Computed values

Calculations on one Rh atom filling a single Ni vacancy 0.3 Å beneath the Ni/Si-terminated (111) facet of NiSi (axes b < a < c) with rev-vdW-DF2 (remark: this method missed its lab check on pure metals) yield a Rh_Ni defect formation energy (μ_Rh from solid Rh, μ_Ni from ferromagnetic bulk Ni) of -0.60 eV and an E_segr from a like site at 4.0 Å depth to this site (negative if exothermic) of -0.16 eV.
With DD-r2SCAN, we obtain for the H–O complex (Hᵢ–O_N) in BN in #216 (in its lowest form at each charge) (remark: the pair may not be bound; not checked against measurements) a (2+/0) transition level above the valence band of 2.91 eV, a pressure coefficient of ε(+2/0) − E_V of -1 meV/GPa and a pressure coefficient of the energy separation from the (+2/0) level up to the CBM of 5 meV/GPa.
With DFT-HSE06, we obtain for Alᵢ diffusion in zinc-blende GaAs (path: the lowest for long-range travel, charge +1) (remark: a rival form or path lies close; the same calculation in r2SCAN missed its lab check) a lowest principal value of the elastic dipole difference, saddle point minus orientation-averaged ground state (positive = expansive) of -1.3 eV, an intermediate principal value of the saddle-point elastic dipole tensor relative to the orientation-averaged ground state (positive = expansive) of -1.3 eV and a max. principal value of the migration dipole tensor, transition state minus orientational average of the ground state (> 0 for expansion) of 8.6 eV.
Calculations on the reaction RuO4 → RuO3* + O* at a full inhibitor layer of hexafluoroacetylacetone (enol) (bound by Hhfac → C5HO2F6* + ½ H2; 2.5 per nm²) on bare ruthenium(0001) (1.57 nm² cell) with r2SCAN+rVV10 (remark: not checked against measurements; other bonds change too) yield a ΔE_r for forming the adsorbed products from the non-interacting reactants of -4.38 eV.
With PBE0-D3(BJ)//ωB97X-D3(BJ), we obtain for gaseous PtF6 (name: platinum hexafluoride) (remark: not checked against measurements; includes a large, rough spin-orbit shift) an ionisation energy (vertical) of 13.61 eV.
With PBE0-D3(BJ) on r2SCAN+rVV10 geometries, we obtain for one H2O molecule in a-Ta₃N₅ (remark: not checked against measurements; a learned potential made the glass; for the intact gas, which may also react with the glass) a solution energy at the most stable site (relative to the free gas, negative if bound, median of 5 cells) of -0.53 eV.
With r2SCAN+rVV10, we obtain for Ti/C co-substituted wurtzite AlN (4.17% of cation sites Ti, 4.17% of anion sites C) (stress-free, one quasi-random Al46Ti2C2N46 cell, single domain) (remark: this method missed its lab check) a 33 component of the piezoelectric strain tensor d of 5.7 pm/V, a 31 component of the piezoelectric strain tensor d of -2.2 pm/V, a 15 component of the piezoelectric strain tensor d of -2.3 pm/V and a d33,f (clamped film, along c) of 4.31 pm/V.
Calculations on an H atom (neighbours Ga at 1.64 Å (which has 3 O), In at 2.00 Å (4 O); nearest O at 2.61 and 2.70 Å) at an O vacancy holding two H (charge +1; as two H on metals; the missing O was bonded to 2 In and 1 Ga; nearest metals Ga at 1.7 Å, In at 2.0 Å, In at 2.4 Å, Ga at 3.3 Å and Zn at 3.9 Å) in low-density a-InGaZnO₄ model with ρ = 4.75 g·cm⁻³ with LAK on r2SCAN geometries (remark: a learned potential made the glass; the structure isn't a minimum in HSE06; this form is never the stable one in HSE06) yield a ¹H a_iso of 17 MHz, a ¹H hyperfine interaction along the principal axis of weakest coupling of 13.5 MHz, a middle eigenvalue of the ¹H hyperfine matrix (ordered by magnitude) of 15.0 MHz and a strongest principal hyperfine coupling to the hydrogen-1 nucleus of 22.6 MHz.
Calculations on trimethylindium adsorbed on a full inhibitor layer of aniline (bound by aniline → C6H6N* + ½ H2; 2.6 per nm²), less one molecule per cell, on bare molybdenum(110) (1.54 nm² cell, gas at 10 Pa) with transition-state theory on r2SCAN+rVV10 (remark: not checked against measurements; with estimated vibrations) yield a log10 of the equilibrium fractional coverage of the molecular (non-dissociated) precursor state at 250 °C, ignoring its reactions of 0.0.
Calculations on the step (edge ∥ [011]) on the (100) surface (Al termination) of AlRu in #221 (unreconstructed, one layer high, from the vicinal (6 -1 1) surface with terraces 12.6 Å wide, second lowest-energy edge termination in PBEsol at midway chemical potentials, whose least coordinated atom is Al with 4 neighbours, with 1 more Al atom per period than the crystal and its terraces would have, for the Al atom with 13 neighbours within 3.09 Å) with DFT-PBEsol yield an outward displacement from the bulk position normal to the vicinal surface of -0.05 angstrom and an average relative bond-length change Δd/d_bulk of -0.8 %.
With r2SCAN-D4//ωB97X-D3(BJ), we obtain for gaseous Fe(C4H6)(CO)2⁺ (doublet, cation of: (butadiene)dicarbonyliron) (remark: a ground state's spin is unsure) a quartet–doublet electronic energy gap (E_Q − E_D) of 0.60 eV.
Calculations on the aqueous conversion of [Cu(C10H12N2O8)(H2O)]³⁻ (distorted trigonal bipyramidal, singlet, ligand bound by 2 amine N and 2 carboxyl O) to [Cu(C10H12N2O8)(H2O)]³⁻ (trigonal bipyramidal, singlet, ligand bound by 2 amine N and 2 carboxyl O) (ligand, in any protonation state: ethylenediaminetetraacetate) with ωB97M-V/SMD//B3LYP-D4 with no outer waters (remark: not checked against measurements) yield a standard Gibbs free energy change at 25 °C of 4.1 kJ mol⁻¹.
With ωB97X-D3(BJ), we obtain for gaseous TaF2(OH)⁻ (doublet, anion of: difluoro(hydroxo)tantalum) an E_ZPE of 0.434 eV, an ω_min (harmonic) of 113 cm-1 and a highest harmonic vibrational frequency of 3727 cm-1.
With LAK on r2SCAN geometries, we obtain for 3C-SiC:Ga (F-43m, [Ga] = 3.0×10²¹ cm⁻³, 6.25% of C sites) (periodic array of neutral dopants, at the undoped r2SCAN lattice, no spin-orbit coupling) (remark: not checked against measurements; its carriers are neither clearly free nor bound; the valence band edge is ill-defined) a shift due to doping of the lowest-energy majority-spin level arising from the splitting of the valence band maximum (VBM) of -0.559 eV, a spectral weight w of the lowest-lying sublevel of the majority-spin valence-band edge of 59 %, a dopant-induced shift ΔE of the second-lowest sublevel of the majority-spin valence-band edge of 1.359 eV and a VBM spectral weight in the second lowest of its split levels (majority spin) of 35 %.
Calculations on the reaction of adsorbed C₆H₆ with adsorbed O to form adsorbed cyclic CCHCHCHCHCH and adsorbed OH on Rh(111) with optB88-vdW//rev-vdW-DF2 (remark: not checked against measurements) yield a Δ_rE for separately adsorbed species of 0.98 eV.
With transition-state theory on ωB97M-V//r2SCAN+rVV10, we obtain for the reaction O-H* + Ru(EtCp)2 → O-Ru(EtCp)* + EtCpH (Ru(EtCp)2 = bis(ethylcyclopentadienyl)ruthenium) at a full inhibitor layer of tris(dimethylamino)(methyl)silane (bound by SiMe(NMe2)3 + H* → SiC5H15N2* + C2H7N; 1.4 per nm²), less one molecule per cell, on amorphous SiO2 with 4.1 OH per nm² (1.45 nm² cell, gas at 10 Pa) (remark: not checked against measurements; one patch of a glass that a learned potential made; the product can fall back, so it assumes a further step that takes 1 s; the slab has a lower form; with estimated vibrations) a log10 of the net rate per site in s⁻¹ at 150 °C, ignoring competing reactions of -14.3, a log10 of the net rate per site in s⁻¹ at 250 °C, ignoring competing reactions of -12.9 and a log10 of the net rate per site in s⁻¹ at 350 °C, ignoring competing reactions of -11.5.
With PBE0-D3(BJ)//ωB97X-D3(BJ), we obtain for Br⁻ formation from gaseous InFBr by electron-induced ion-pair dissociation, leaving InF⁺ (remark: not checked against measurements) a 0 K thermochemical threshold energy of 8.02 eV.
Calculations on an O atom (bonded to 1 Ga and 3 Zn; 2.67 Å from the defect) at an O vacancy holding two H (charge +2; as one H on metal and a hydroxyl; the missing O was bonded to 4 Zn; nearest metals Zn at 2.1 Å, Zn at 2.2 Å, Zn at 2.3 Å, Zn at 2.8 Å and Zn at 3.7 Å) in amorphous Ga-Zn-O with Ga:Zn = 1:5 with DFT-r2SCAN (remark: such values missed their lab check; a learned potential made the glass) yield an oxygen-17 quadrupolar coupling C_Q of 2.41 MHz and an asymmetry parameter of the nuclear quadrupole interaction of 0.46.
Calculations on a single ruthenium adatom on copper (100) subjected to 1.5% in-plane biaxial compression with transition-state theory on r2SCAN+rVV10 (remark: not checked against measurements; the prefactor is assumed, and may be tenfold off) yield a per-path rate constant for adatom exchange with a surface atom at 25 °C of 0.00036 s⁻¹, a per-path rate constant for adatom exchange with a surface atom at 100 °C of 0.59 s⁻¹, a per-path rate constant for adatom exchange with a surface atom at 250 °C of 2800 s⁻¹ and a per-path rate constant for adatom exchange with a surface atom at 400 °C of 300000 s⁻¹.
With transition-state theory on r2SCAN+rVV10, we obtain for one CO2 molecule in amorphous SiC:H dielectric whose H atomic fraction is 42% (represented by Si₄₀C₄₄H₆₀) (at one cell's bottleneck, centred 1.48 Å from the nearest atom of the undisturbed glass, closest contact C to H 2.00 Å) (remark: not checked against measurements; the glass is a bond-switching model; for the intact gas, which may also react with the glass; uncertain by an order of magnitude or more; a real film may be far more permeable) a log10 permeability coefficient (mol m⁻¹ s⁻¹ Pa⁻¹) for that cell at 25 °C, dilute gas of -30.7, a log10 permeability coefficient (mol m⁻¹ s⁻¹ Pa⁻¹) for that cell at 200 °C, dilute gas of -25.2 and a log10 permeability coefficient (mol m⁻¹ s⁻¹ Pa⁻¹) for that cell at 400 °C, dilute gas of -22.4.
Calculations on the reaction toluidine → toluidine* (which only swaps a proton with the surface; toluidine = p-toluidine) on amorphous HfO₂ surface bearing 6.7 OH groups per nm² (1.19 nm² cell) with r2SCAN+rVV10 (remark: one patch of a glass that a learned potential made; other bonds change too; the step only swaps a proton, and leaves the molecule whole) yield a length of the H-O bond created by the reaction, measured in the product of 0.96 angstrom and a length of the N-Hf bond created by the reaction, measured in the product of 2.46 angstrom.
Calculations on CH₃CHNCH₃ adsorbate on Ru/Si-terminated RuSi(110) in the CsCl structure with rev-vdW-DF2 (remark: this method missed its lab check on binding energies) yield a ΔG_ads (harmonic approximation, 200 °C, 10 Pa) of 0.18 eV, a ΔG_ads (harmonic approximation, 300 °C, 10 Pa) of 0.42 eV and a ΔG_ads (harmonic approximation, 400 °C, 10 Pa) of 0.67 eV.
With ωB97M-V/SMD//B3LYP-D4 with 12 explicit outer waters, we obtain for the monocation [NbO(OH)₂(H₂O)₃]⁺ in water solution (octahedral, singlet) a mean net charge of the outer water shell from IAO population analysis of 0.47 e.
Calculations on an O atom (neighbours Ga at 1.85 Å (which has 4 O), Ga at 1.88 Å (4 O), Ga at 1.92 Å (4 O); 2.38 Å from the defect) at an O vacancy (charge +2; the missing O was bonded to 3 Ga; nearest metals Ga at 2.4 Å, Ga at 2.4 Å, Ga at 3.0 Å, Ga at 3.2 Å and Ga at 3.5 Å) in amorphous Ga2O3 (1 eV broadening, energy scale calibrated to ZnO's measured peak) with r2SCAN with half a core hole (remark: not checked against measurements; a learned potential made the glass; includes a lasting rearrangement of the glass) yield an O K-edge absorption intensity at the top of peak 1 of 3 (as a cross section) of 1.33 Mb, a cross section at the 2nd of 3 maxima in the O K-edge NEXAFS of 1.24 Mb and an O K-edge absorption cross section at the 3rd of 3 peaks of 0.48 Mb.